Computed values

Formula; Symmetry; Theory; V/N [Å³ per atom]
trigonal PtLaSbO₆; P312, trigonal; MACE-MPA-0+D3(BJ) (machine-learned potential); 14.0